Calculated properties

Compound & Symmetry & Functional & Energy of mixing from SrSn2Sb2 and SrSn2As2 in the R-3m structure [meV/atom] \\
\hline
Sn4Sr2Sb3As & Cm, No. 8 & HSE06 & 8.467 \\